Compound  Symmetry  Theory  Remark  E_form [eV/atom]
SrMgMnPt2  I-4m2  HSE06  not the ground state  -0.79
CaGaIrZn  R3m, no. 160  r2SCAN  -  -0.46
As2KMg2Na  P4mm, no. 99  HSE06  -  -0.75
CHfN3V3  Amm2, no. 38  PBEsol  -  -1.15